{"compound": "W2CoNi2Si4", "space_group": "P3m1", "method": "SOGGA11", "formation energy [eV/atom]": -0.01}